Simulation summary

## Ba6PtAs2 (space group No. 12)
r2SCAN+rVV10 results
elastic stiffness C44: 5.6 GPa
elastic stiffness C55: 9.7 GPa
elastic stiffness C66: 6.1 GPa
elastic stiffness C15: 1.4 GPa
elastic stiffness C25: 2.5 GPa
elastic stiffness C35: 4.2 GPa

## C10H24CdCl2N4S2 (space group No. 2)
r2SCAN+rVV10 results
elastic stiffness C24: 2.9 GPa
elastic stiffness C25: 0.9 GPa
elastic stiffness C26: -1.4 GPa
elastic stiffness C34: 0.4 GPa
elastic stiffness C35: 0.2 GPa
elastic stiffness C36: 0.7 GPa

## Ba2Ir3O8 (space group No. 12)
r²SCAN results
elastic stiffness C11: 138 GPa
elastic stiffness C12: 71.9 GPa
elastic stiffness C13: 90.7 GPa
elastic stiffness C22: 233 GPa
elastic stiffness C23: 117 GPa
elastic stiffness C33: 209 GPa

## La2Pd3Ge5 (space group Ibam)
r²SCAN results
elastic stiffness C44: 53.2 GPa
elastic stiffness C55: 44.4 GPa
elastic stiffness C66: 61.2 GPa

## cesium hydroselenate (space group No. 14)
r²SCAN results
elastic stiffness C46: -1.9 GPa

## Mg14ZnCrO16 (space group No. 47)
r2SCAN+U results
elastic stiffness C44: 142 GPa
elastic stiffness C55: 138 GPa
elastic stiffness C66: 150 GPa

## Sr3Mg4Sn4 (space group Immm)
r²SCAN results
elastic stiffness C44: 32.0 GPa
elastic stiffness C55: 30.1 GPa
elastic stiffness C66: 43.9 GPa

## Sc4C2BiP (space group No. 187)
r²SCAN results
elastic stiffness C11: 184 GPa
elastic stiffness C12: 84.4 GPa
elastic stiffness C13: 40.2 GPa
elastic stiffness C33: 201 GPa
elastic stiffness C44: 52.5 GPa

## Ho5Os4Ge10 (space group P4/mbm)
r²SCAN results
elastic stiffness C11: 226 GPa
elastic stiffness C12: 79.0 GPa
elastic stiffness C13: 86.4 GPa
elastic stiffness C33: 204 GPa
elastic stiffness C44: 38.5 GPa
elastic stiffness C66: 61.5 GPa

## Ir2SnSb (space group Pmc21)
r²SCAN results
elastic stiffness C11: 226 GPa
elastic stiffness C12: 90.0 GPa
elastic stiffness C13: 150 GPa
elastic stiffness C22: 157 GPa
elastic stiffness C23: 148 GPa
elastic stiffness C33: 308 GPa

## Tl2UTe2O8 (space group No. 2)
r²SCAN results
elastic stiffness C45: 4.2 GPa
elastic stiffness C46: 1.1 GPa
elastic stiffness C56: 2.0 GPa

## AgGa5Al6 (space group C2/m)
r²SCAN results
elastic stiffness C11: 102 GPa
elastic stiffness C12: 63.0 GPa
elastic stiffness C13: 71.9 GPa
elastic stiffness C22: 94.3 GPa
elastic stiffness C23: 70.0 GPa
elastic stiffness C33: 90.2 GPa

## Sr4Pd4O11 (space group P1)
r²SCAN results
elastic stiffness C45: 10.3 GPa
elastic stiffness C46: -4.4 GPa
elastic stiffness C56: 5.5 GPa

## La2IrZn2 (space group No. 12)
r²SCAN results
elastic stiffness C44: 29.3 GPa
elastic stiffness C55: 24.8 GPa
elastic stiffness C66: 15.7 GPa
elastic stiffness C15: -0.7 GPa
elastic stiffness C25: 5.9 GPa
elastic stiffness C35: 3.6 GPa

## K2Ce2NpS6 (space group No. 12)
r2SCAN+rVV10 results
elastic stiffness C11: 82.1 GPa
elastic stiffness C12: 23.4 GPa
elastic stiffness C13: 17.3 GPa
elastic stiffness C22: 83.6 GPa
elastic stiffness C23: 16.8 GPa
elastic stiffness C33: 41.7 GPa

## titanous fluoride (space group No. 15)
r2SCAN+U results
elastic stiffness C46: -16.8 GPa